1. rhenium–iridium neutral-atom pair in isolation, lowest electronic state found, relative to the separate atoms: scalar-relativistic ωB97M-V (remark: not checked against measurements; lacks spin-orbit coupling, which matters here) interaction potential at an internuclear distance of 1.8 Å 1.315 eV, interaction potential at an internuclear distance of 2 Å -1.474 eV
2. an isolated pair of neutral Os and Hg atoms, lowest electronic state found, relative to the separate atoms: scalar-relativistic CCSD(T) (remark: not checked against measurements; lacks spin-orbit coupling, which matters here) interaction potential at an internuclear distance of 1.2 Å 139.9 eV, interaction potential at an internuclear distance of 1.3 Å 91.77 eV, interaction potential at an internuclear distance of 1.4 Å 60.83 eV, interaction potential at an internuclear distance of 1.5 Å 40.67 eV, interaction potential at an internuclear distance of 1.6 Å 27.58 eV, interaction potential at an internuclear distance of 1.8 Å 12.15 eV